* La2RhSe (R-3m, rhombohedral): MACE-MPA-0 (machine-learned potential) single-crystal elastic constant C44 20.83 GPa, Voigt-Reuss-Hill Poisson ratio ν_VRH 0.344, longitudinal sound speed in the polycrystalline material 3.563 km/s, transverse elastic wave velocity in the polycrystal 1.739 km/s, Debye temperature (elastic) 190.8 K